First-principles data

tetragonal AuZr₂ in I4/mmm, (001) surface, film thickness 11.4 Å by SevenNet-l3i5 (machine-learned potential) => surface formation energy 1.68 J/m²
monoclinic Ga₈P₆AsSb in Cm by GFN1-xTB (tight binding) => polycrystalline shear modulus in the Voigt-Reuss-Hill approximation 34.24 GPa, modulus of elasticity (Hill average) 87.32 GPa, highest phonon frequency at q = 0 for the cell used in the calculation 335.6 cm⁻¹
cubic germanium(IV) nitride in I-43d, oxygen at the nitrogen position, 1 of 16 replaced by r2SCAN meta-GGA => calculated max. energy gap near E_F 1.808 eV, calculated highest occupied to lowest unoccupied eigenvalue gap 0.000 eV
monoclinic Y₂Lu₂S₅O in C2 by r2SCAN meta-GGA => mean separation ⟨d⟩ between oxygen and its 4 closest neighbors 2.359 angstrom, mean separation ⟨d⟩ between sulfur and its 4 closest neighbors 2.715 angstrom
CuPt-ordered In₂PAs in R3m by SCAN => calculated smallest valence-to-conduction band gap at the same k-point 0.317 eV
LaPd2In in P63/mmc, (10-10) surface, 12.0 Å film by DFT (PBEsol) => E_vac − E_F 3.38 eV
L12 NiPt₃, zinc at the platinum position, 4.17% Zn doping by DFT (PBEsol) => density of states N(E) averaged over approximately E_F ± 0.4 eV 1.399 states/eV per atom, degree of spin polarisation around E_F -27.55 %, largest local spin magnetic moment μ_spin 0.676 Bohr magnetons
monoclinic Nb₄As₃P in Cm, selenium at the phosphorus position, 1 of 6 replaced by r2SCAN meta-GGA => energy of substitution 0.53 eV